compound & symmetry & case & method & remark & theoretical VBM–CBM gap [eV] & lab value \\
\hline
tetragonal zirconium(IV) oxide & - & - & GW (G₀W₀@LDA) & - & 5.75 & band gap = 5.8 eV (tetragonal) \\
ScInN$_2$ & No. 166 & - & r2SCANh & - & 3.01 & - \\
CuPt-ordered In$_2$PAs & No. 160 & - & HSE06 & - & 0.91 & - \\
Si$_3$GeSn$_2$ & No. 44 & - & PBEsol & doubtful: the gap is so narrow that the bands may be crossed or inverted & 0.12 & - \\
Pb$_2$InVO$_6$ & No. 25 & - & HSE06 & - & 2.31 & - \\
InB$_3$N$_2$As$_2$ & No. 160 & external pressure of 4 GPa & PBE & - & 0.00 & - \\
Sc$_2$AlBiO$_6$ & No. 146 & R3 ordering, 100% unlike pairs & PBEsol & - & 2.52 & - \\
8H-zinc monosulfide & - & - & LDA & - & 1.99 & band gap = 3.83 eV (8H) \\
MgZnTe2 & R3m & - & PBE & - & 1.42 & - \\
ScF$_3$ (scandium(III) fluoride) & No. 164 & external pressure of 12 GPa & PBEsol & doubtful & 5.86 & - \\
chalcopyrite-type zinc tin antimonide & - & - & HSEsol & - & 0.50 & band gap = 0.4 eV (chalcopyrite) \\
pyrite-type HAlO$_2$ & - & +2.4% strain along [001], no Poisson relaxation & HSE06@PBE & - & 7.06 & - \\
Ir$_2$PtNiGe$_4$ & No. 6 & - & optB88-vdW & - & 0.00 & - \\
CdSnO$_3$ (cadmium metastannate) & No. 8 & - & HSE06@PBE & - & 1.44 & CdSnO3 (perovskite): band gap = 3.0 eV \\
Sn$_3$GeSSe$_7$ & - & free-standing 2D crystal, in-plane ε$_{xx}$ = ε$_{yy}$ = -1% & SCAN & - & 0.67 & - \\
InAlSb$_2$ & No. 156 & at the lattice parameters of GaAlSb$_2$ & HSE06 & - & 1.29 & - \\